formula	symmetry	method	ΔE relative to the C2 ordered structure (56% unlike pairs) [meV atom⁻¹]
Zn$_{2}$MgO$_{3}$	Imm2	DFT (PBE)	-0.135